First-principles data

Nb2Au3 (Immm); PBEsol; lowest optical-branch frequency at the BZ center (negative for an imaginary mode) 63.96 cm⁻¹